Calculated properties

Compound  Symmetry  Functional  Result
Nb₂Te(001) surface  P4/nmm  vdW-DF3-opt2  work function Φ 4.08 eV
WCaBa₂O₆(110) surface  I4/m  r2SCAN meta-GGA  surface formation energy 1.05 J/m^2